{"formula": "Rb3Y3Te2S4", "sg": "P-3m1", "xc": "r2SCAN+rVV10", "enthalpy of formation [eV/atom]": -1.97}
{"formula": "P3H5F10", "sg": "P1", "xc": "r2SCAN+D4", "enthalpy of formation [eV/atom]": -1.90}
{"formula": "GaNbHfC", "sg": "P3m1, #156", "xc": "r2SCAN meta-GGA", "enthalpy of formation [eV/atom]": -0.67}
{"formula": "Cr3Mg2LuS8", "sg": "R-3m, #166", "xc": "r2SCAN meta-GGA", "enthalpy of formation [eV/atom]": -1.44}
{"formula": "Fe2LaSi2", "sg": "I4/mmm, #139", "case": "ISPIN = 1", "xc": "r2SCAN meta-GGA", "enthalpy of formation [eV/atom]": -0.42}
{"formula": "Sr3Co2IrO9", "sg": "Cm", "xc": "r2SCAN+U", "enthalpy of formation [eV/atom]": -1.97}
{"formula": "InCuCs2Br6", "sg": "Fm-3m, #225", "xc": "HSEsol", "enthalpy of formation [eV/atom]": -1.28}
{"formula": "CaAl2P2", "sg": "P63/mmc", "xc": "DFT (PBEsol)", "enthalpy of formation [eV/atom]": -0.75}
{"formula": "MoTaSr2O6", "sg": "P2_1/c, #14", "xc": "r2SCAN+U", "enthalpy of formation [eV/atom]": -3.10}
{"formula": "Cu2NaSbS4", "sg": "I-42m, #121", "xc": "r2SCAN meta-GGA", "enthalpy of formation [eV/atom]": -0.49}
{"formula": "Hf12Zr3N2", "sg": "P-1", "xc": "r2SCAN meta-GGA", "enthalpy of formation [eV/atom]": -0.48}
{"formula": "VB2 (vanadium diboride)", "sg": "R-3m, #166", "xc": "r2SCAN meta-GGA", "enthalpy of formation [eV/atom]": -0.68, "experiment": "VB2 (P6/mmm): formation enthalpy -203.67 kJ/mol (298 K)"}
{"formula": "Bi5Hf2Lu5", "sg": "P4/mmm, #123", "xc": "r2SCAN meta-GGA", "enthalpy of formation [eV/atom]": -0.67}
{"formula": "YAsTe", "sg": "Pnma, #62", "xc": "r2SCAN+rVV10", "enthalpy of formation [eV/atom]": -1.39}
{"formula": "PdNiK4C4", "sg": "P-3m1, #164", "xc": "r2SCAN+rVV10", "enthalpy of formation [eV/atom]": 0.03}
{"formula": "CoWSi", "sg": "Cmcm, #63", "xc": "r2SCAN meta-GGA", "enthalpy of formation [eV/atom]": -0.35}
{"formula": "RbPbCl3 (rubidium lead trichloride)", "sg": "P6_3, #173", "xc": "r2SCAN+rVV10", "enthalpy of formation [eV/atom]": -1.73}
{"formula": "Cu2MgDy", "sg": "Fm-3m, #225", "xc": "DFT (PBE)", "enthalpy of formation [eV/atom]": -0.21}
{"formula": "AlBeB2", "sg": "P6mm, #183", "xc": "r2SCAN meta-GGA", "enthalpy of formation [eV/atom]": 0.13}
{"formula": "VNbS2", "sg": "Pnnm, #58", "xc": "r2SCAN meta-GGA", "enthalpy of formation [eV/atom]": -1.07}
{"formula": "TaMnBa4O8", "sg": "Cmmm, #65", "xc": "r2SCAN+U", "enthalpy of formation [eV/atom]": -3.06}
{"formula": "YF3 (yttrium trifluoride)", "sg": "P6_3/m, #176", "xc": "HSE06 hybrid DFT", "enthalpy of formation [eV/atom]": -4.32, "experiment": "YF3 (Pnma): formation enthalpy -1718.8 kJ/mol (298 K)"}
{"formula": "ZnLaNS", "sg": "P6_3mc, #186", "xc": "r2SCAN+rVV10", "enthalpy of formation [eV/atom]": -1.43}
{"formula": "LaGeO2N", "sg": "P2_12_12_1, #19", "xc": "DFT (PBE)", "enthalpy of formation [eV/atom]": -1.90}
{"formula": "Bi2Sr4O", "sg": "I4/mmm, #139", "case": "ISPIN = 1", "xc": "r2SCAN meta-GGA", "enthalpy of formation [eV/atom]": -1.71}
{"formula": "ZrMgLi2O4", "sg": "P2/c, #13", "xc": "r2SCAN meta-GGA", "enthalpy of formation [eV/atom]": -2.96}
{"formula": "CoBrCl", "sg": "Pna2_1, #33", "xc": "r2SCAN+U", "enthalpy of formation [eV/atom]": -0.85}
{"formula": "double perovskite lanthanum cobalt manganite", "sg": "P2_1/c, #14", "xc": "r2SCAN+U", "enthalpy of formation [eV/atom]": -2.84}
{"formula": "PbCaSiO5", "sg": "P-1, #2", "xc": "r2SCAN meta-GGA", "enthalpy of formation [eV/atom]": -2.39}
{"formula": "KCN (potassium cyanide)", "sg": "P4mm, #99", "xc": "r2SCAN meta-GGA", "enthalpy of formation [eV/atom]": -0.33, "experiment": "KCN (cubic, Fm-3m): formation enthalpy -114 kJ/mol, or -0.394 eV/atom"}
{"formula": "ZrGeTe3", "sg": "Pnma", "xc": "r2SCAN+D4", "enthalpy of formation [eV/atom]": -0.63}
{"formula": "TcTiPb2O6", "sg": "Pnc2, #30", "xc": "r2SCAN+U", "enthalpy of formation [eV/atom]": -2.06}